[LDA] TiNbAlC (P-3m1, #164), neutral Nb_Ti, 32-atom supercell: electronic density of states near the Fermi level (within about 0.4 eV) = 0.340 states/eV per atom
[PBE+D3(BJ)] ordered In0.5Ga0.5Te (Pm, #6), two-dimensional structure, 1-layer-thick film: mean nearest-neighbor separation = 2.648 Å, height difference Δz between the highest and lowest atoms = 5.347 Å, lattice parameter along the a axis = 4.174 Å, b lattice parameter = 7.242 Å
[PBEsol] HgPbSTe (R3m, #160): cell volume per atom = 31 Å^3/atom
[PBEsol] Sn2ZnO3 (C2/m), (100) surface, 13.3 Å film: electron affinity χ = 3.1 eV
[PBE] CoPtGeSi (Pm): formation energy per atom = -0.4 eV atom⁻¹
[AM05] TaP4 (P4/mmm, #123): electronic density of states near the Fermi level (within about 0.2 eV) = 0.389 states/eV per atom
[PBE] TiNbN2 (P3m1, #156): formation energy per atom = -1.1 eV atom⁻¹
[PBE] Hf3ZrO8 (I-42m), neutral O vacancy (next to 1 Hf and 1 Zr), 24-atom cell: calculated largest gap near EF = 2.529 eV, calculated energy separation between the highest filled and lowest empty states = 1.134 eV
[PET-OMat-S (machine-learned potential)] Al3BP4 (Cm, #8), neutral Va_Al (site 1 of 3), 32-atom cell, μi = μi(pure element) (remark: doubtful: the cell, or its vacuum, may be too small for this result): defect formation energy = 2.9 eV
[PBE] PtCu (P-6m2), (11-20) surface, 6.8 Å film: WF = 4.8 eV
[PET-OMat-S (machine-learned potential)] MnFe3Co4B4 (Amm2): formation energy per atom = -0.3 eV atom⁻¹
[MACE-MPA-0 (machine-learned potential)] ScTaFe (Fmmm, #69), (110) slab, thickness t = 9.0 Å: γ_surf = 1.8 J m-2